Calculated properties

At the DFT (PBEsol) level, KEuAu2As2 [P-3m1] shows a calculated band gap of 0.00 eV. At the DFT (PBEsol) level, ZrTiAs2 [P-6m2] (P-6m2 order with 27% unlike pairs) shows a volume of 18.3 Å³/atom.